First-principles data

aqueous cleavage of the Si-O bond of SiF3-OSi(CH3)3 (a cluster model of a silylated oxide or low-k film) by water (helped by H3PO4), with 3 extra explicit water molecules and 1 M etchant, via an associative route
functional: ωB97M-V/C-PCM//B3LYP-D4
remark: this method missed its lab check
Gibbs energy change ΔG for forming the prereaction complex from the separated reactants at 25 °C: 44.7 kJ/mol
Gibbs energy of activation Δ‡G for TS1 measured from the isolated reactants (formation of the Si-O bond, 25 °C): 59.0 kJ/mol
Gibbs free energy of the first intermediate (adduct) relative to the separated reactants at 25 °C: 34.8 kJ/mol
ΔG of the second intermediate vs. separated reactants (adduct, 25 °C): 30.4 kJ/mol
G(TS3, H transfer) − G(isolated reactants) at 25 °C: 61.5 kJ/mol
Gibbs energy ΔG at 25 °C of the third intermediate (an adduct) referenced to infinitely separated reactants: 47.3 kJ/mol

the aqueous cleavage of the Si-O bond of Si(OSiH3)2(OH)-OSiH3 (a cluster model of SiO2) by acid hydrolysis with H3O⁺, 3 further explicit waters, etchant at 1 mol/L, associative path
functional: DLPNO-CCSD(T)/CBS//B3LYP-D4 plus ωB97M-V/SMD solvation
remark: this method missed its lab check; probably too high, as the hydronium must stay beside the bond
Gibbs energy change ΔG for forming the prereaction complex from the separated reactants at 25 °C: 40.0 kJ/mol
Gibbs energy of activation Δ‡G for TS1 measured from the isolated reactants (formation of the Si-O bond, 25 °C): 93.0 kJ/mol
Gibbs free energy of the first intermediate (adduct) relative to the separated reactants at 25 °C: 91.7 kJ/mol
Gibbs free energy of TS3 (Si-O bond cleavage and H transfer) relative to the separated reactants at 25 °C: 97.1 kJ/mol
Gibbs free energy change from the separated reactants to the product complex at 25 °C: 58.4 kJ/mol

the aqueous cleavage of the Zr-N bond of Zr(OH)3-NH2 (a cluster model of the oxidised surface of a nitride of Zr) by water, 3 further explicit waters, in pure water, hydrolysis
functional: PBE0-D3(BJ)/SMD//B3LYP-D4
remark: this method missed its lab check; includes the metal's uptake of water; the metal may hold too few waters
Gibbs energy change ΔG for forming the prereaction complex from the separated reactants at 25 °C: -88.7 kJ/mol
free energy barrier to Zr–N bond breaking measured from the isolated reactants at 25 °C: -45.6 kJ/mol
Gibbs free energy change from the separated reactants to the product complex at 25 °C: -74.4 kJ/mol

the aqueous cleavage of the Ge-N bond of Ge(OH)3-NH2 (a cluster model of the oxidised surface of a nitride of Ge) by F⁻, 3 further explicit waters, etchant at 1 mol/L, associative path
functional: ωB97M-V/C-PCM//B3LYP-D4
remark: this method missed its lab check
Gibbs energy change ΔG for forming the prereaction complex from the separated reactants at 25 °C: 13.3 kJ/mol
Gibbs energy of activation Δ‡G for TS1 measured from the isolated reactants (formation of the Ge-F bond, 25 °C): 23.9 kJ/mol
Gibbs free energy of the first intermediate (adduct) relative to the separated reactants at 25 °C: 7.6 kJ/mol
relative Gibbs energy of TS2 (hydrogen transfer, 25 °C, separated reactants as zero): 26.7 kJ/mol
ΔG of the second intermediate vs. separated reactants (adduct, 25 °C): 20.1 kJ/mol
G(TS3, H transfer) − G(isolated reactants) at 25 °C: 28.9 kJ/mol

cleavage of the Ge–O bond by H2O2 (O–O bond retained) in water for the Ge(OGeH3)(OH)2-OGeH3 cluster model of GeO2, with 3 extra explicit water molecules and 1 M etchant, via an associative route
functional: ωB97M-V/SMD//B3LYP-D4
remark: this method missed its lab check
Gibbs energy change ΔG for forming the prereaction complex from the separated reactants at 25 °C: 16.5 kJ/mol
relative Gibbs free energy of TS1 (Ge-O bond forming and 3 H transfers, 25 °C, separated reactants set to zero): 76.1 kJ/mol
Gibbs free energy of the first intermediate (adduct) relative to the separated reactants at 25 °C: 38.5 kJ/mol
ΔG of the second intermediate vs. separated reactants (adduct, 25 °C): 38.5 kJ/mol
ΔG of TS2 vs. separated reactants (Ge–O cleavage, 25 °C): 47.0 kJ/mol
Gibbs free energy change from the separated reactants to the product complex at 25 °C: 42.8 kJ/mol

Si–O bond cleavage in Si(OH)3-OTi(OH)3 (titanium silicate cluster model) by H3PO4 in aqueous solution, with 3 extra explicit water molecules and 1 M etchant, via an associative route
functional: LC-ωPBE-D3(BJ)/SMD//B3LYP-D4
remark: this method missed its lab check; includes the metal's uptake of water; the metal may hold too few waters; forms with a further bridge, which can be much lower, were left out
Gibbs energy change ΔG for forming the prereaction complex from the separated reactants at 25 °C: 12.8 kJ/mol
Gibbs energy of activation Δ‡G for TS1 measured from the isolated reactants (formation of the Si-O bond, 25 °C): 61.9 kJ/mol
Gibbs free energy of the first intermediate (adduct) relative to the separated reactants at 25 °C: 46.0 kJ/mol
relative Gibbs energy of TS2 (hydrogen transfer, 25 °C, separated reactants as zero): 72.3 kJ/mol
ΔG of the second intermediate vs. separated reactants (adduct, 25 °C): 50.1 kJ/mol
Gibbs free energy of TS3 (Si-O bond cleavage and H transfer) relative to the separated reactants at 25 °C: 69.3 kJ/mol

Ge–Te bond cleavage in GeH2(OH)-TeGeH3 (a cluster model of GeTe) by OH⁻ in aqueous solution, extra explicit H2O: 3, etchant: 1 mol/L, pathway: direct, no adduct
functional: PBE0-D3(BJ)/SMD//B3LYP-D4
remark: this method missed its lab check
Gibbs energy change ΔG for forming the prereaction complex from the separated reactants at 25 °C: 5.4 kJ/mol
Gibbs free energy of the transition state (Ge–O formation, Ge–Te cleavage) relative to the separated reactants at 25 °C: 47.8 kJ/mol
Gibbs free energy change from the separated reactants to the product complex at 25 °C: -21.9 kJ/mol

aqueous oxidation of the Si-Si bond of SiH2(OH)-SiH2PH2 (a cluster model of phosphorus-doped silicon) by H2O2, extra explicit H2O: 3, etchant: 1 mol/L, reaction type: multistep oxidation
functional: PBE0-D3(BJ)/SMD//B3LYP-D4
remark: this method missed its lab check
Gibbs energy change ΔG for forming the prereaction complex from the separated reactants at 25 °C: 21.0 kJ/mol
Gibbs free energy of the first intermediate (adduct) relative to the separated reactants at 25 °C: 73.6 kJ/mol
G_rel of the 2nd TS (2 H transfers, T = 25 °C, zero at isolated reactants): 79.5 kJ/mol
ΔG of the second intermediate vs. separated reactants (adduct, 25 °C): 46.0 kJ/mol
Gibbs energy of the third transition state relative to the separated reactants (Si-O forms, Si-Si breaks, O-O breaks and 3 H transfers, 25 °C): 79.3 kJ/mol
Gibbs free energy change from the separated reactants to the product complex at 25 °C: -498.6 kJ/mol